Computed values

Calculations on TaW2Mo8 [C2/m] with HSE12s yield a DOS near E_F (about ±0.4 eV) of 0.399 states/eV per atom.
Calculations on the Va_Ti^× defect (next to 2 C and 3 O) in Ti8C4O3 [C2/m] (30-atom cell) with PBEsol yield a DOS near E_F (about ±0.4 eV) of 0.410 states/eV per atom.
With r2SCAN-L, we obtain for the Pt_Rh defect in MgTiIrRh [F-43m] (1 in 8) a DOS near E_F (about ±0.4 eV) of 0.416 states/eV per atom.
Calculations on NbW3 [Immm] with OFR2 yield a DOS near E_F (about ±0.4 eV) of 0.412 states/eV per atom.
Calculations on the Sc_Zr defect in Hf3Zr3FeBi2 [P31m] (1 in 9) with r2SCAN+SOC yield a DOS near E_F (about ±0.4 eV) of 0.730 states/eV per atom.
Calculations on Pt2In3 [P-3m1] with HSE06 yield a DOS near E_F (about ±0.4 eV) of 0.189 states/eV per atom.
Calculations on P substituting for N (next to 3 Hf and 3 Mo) in HfZr2MoN4 [P3m1] (1 in 16) with r2SCAN yield a DOS near E_F (about ±0.4 eV) of 0.364 states/eV per atom.
Calculations on CaLaPdCu [F-43m] with HSE06 yield a DOS near E_F (about ±0.4 eV) of 0.540 states/eV per atom.
Calculations on Pb substituting for W in WGe2 [I4/mmm] (20% Pb) with r2SCAN+SOC yield a DOS near E_F (about ±0.4 eV) of 0.359 states/eV per atom.
Calculations on S substituting for Se in Nb3MnSe6 [P6322] (1 in 24) with r2SCAN yield a DOS near E_F (about ±0.4 eV) of 0.379 states/eV per atom, a near-E_F spin polarization of 40.39 %, a total spin magnetic moment of the cell of 17.33 μB and a maximum site-projected spin moment of 4.328 μB.
With AM05, we obtain for Cd substituting for In in Sr3InO [Pm-3m] (1 in 8) a DOS near E_F (about ±0.4 eV) of 0.624 states/eV per atom.
With r2SCAN, we obtain for Ag2TeSeS [Cm] a DOS near E_F (about ±0.4 eV) of 0.381 states/eV per atom and an E_mix (ref. Ag2Te2S and Ag2Se2S, both C2/m) of -0.850 meV atom⁻¹.
Calculations on the Pt_Co^× defect (next to 6 Co, 4 Cu and 2 Pt) in Co3PtCu4 [P2/m] (32-atom cell) with r2SCAN yield a DOS near E_F (about ±0.4 eV) of 0.641 states/eV per atom, a near-E_F spin polarization of -55.32 %, a total spin magnetic moment of the cell of 22.19 μB and a maximum site-projected spin moment of 2.038 μB.
With HSE06, we obtain for the Ba_Sr defect (next to 1 Au and 2 Pd) in Sr8Pd5Au [I-4] (1 in 16) a DOS near E_F (about ±0.4 eV) of 0.423 states/eV per atom.
Calculations on the Zr_i^× defect in Hf2Zr2Co2In5 [P2/m] (33-atom cell) with HSE06 yield a DOS near E_F (about ±0.4 eV) of 0.387 states/eV per atom.
With PBEsol, we obtain for the Al_Ga defect in LaPd2Ga [R-3m] (1 in 8) a DOS near E_F (about ±0.4 eV) of 0.549 states/eV per atom.
With PBEsol, we obtain for Sc5AsSe5 [C2/m] a DOS near E_F (about ±0.4 eV) of 0.327 states/eV per atom.
With AM05, we obtain for the Va_Sc^× defect (13-fold site) in Sc9Al3N2 [P-3m1] (28-atom cell) a DOS near E_F (about ±0.4 eV) of 0.730 states/eV per atom.
With r2SCAN+rVV10, we obtain for WSi5C5N [P1] (far pair) a DOS near E_F (about ±0.4 eV) of 0.423 states/eV per atom.
With HSE06, we obtain for AuCuSn2 [P1] a DOS near E_F (about ±0.4 eV) of 0.323 states/eV per atom.
With TM, we obtain for Nb5Si3 [Fmmm] a DOS near E_F (about ±0.4 eV) of 0.424 states/eV per atom.
With HSE06, we obtain for Y4SnBi2 [I-42d] a DOS near E_F (about ±0.4 eV) of 0.802 states/eV per atom.
With PBEsol, we obtain for the Sc_Mg^× defect (next to 2 La, 10 Mg and 2 Sc) in Mg6LaSc [P4/mmm] (32-atom cell) a DOS near E_F (about ±0.4 eV) of 0.660 states/eV per atom.
With r2SCAN, we obtain for the B_Te defect in NaCl-type GaTe (6.25% B) a DOS near E_F (about ±0.4 eV) of 0.343 states/eV per atom.
With HSE06, we obtain for TiRuRhZn [P4mm] a DOS near E_F (about ±0.4 eV) of 0.353 states/eV per atom.
With v2-sregTM, we obtain for the Va_N^× defect (site 2 of 3) in Hf6NbC4N3 [Cm] (42-atom cell) a DOS near E_F (about ±0.4 eV) of 0.212 states/eV per atom.
Calculations on Au substituting for Pt (site 3 of 4) in MnFe4Pt4Ni [P4mm] (25% Au) with r2SCAN+SOC (remark: not the ground state) yield a DOS near E_F (about ±0.4 eV) of 0.646 states/eV per atom, a total spin magnetic moment of the cell of 18.34 μB, a maximum site-projected spin moment of 3.865 μB and a maximum absolute site-resolved orbital moment m_orb of 0.060 μB.
With r2SCAN, we obtain for Zr4IrPt [P4/mcc] a DOS near E_F (about ±0.4 eV) of 1.099 states/eV per atom.
Calculations on Pt2CuGa [P4/mmm] with HISS yield a DOS near E_F (about ±0.4 eV) of 0.188 states/eV per atom.
With PBEsol, we obtain for Cu2CdO4 [Fd-3m] a DOS near E_F (about ±0.4 eV) of 0.974 states/eV per atom.
With r2SCAN+SOC, we obtain for the Zn_In defect in HfAu2In [Fm-3m] (1 in 8) a DOS near E_F (about ±0.4 eV) of 0.270 states/eV per atom.
With HSE06, we obtain for the Bi_Sn defect in BaAuSn [P63/mmc] (1 in 8) a DOS near E_F (about ±0.4 eV) of 0.678 states/eV per atom.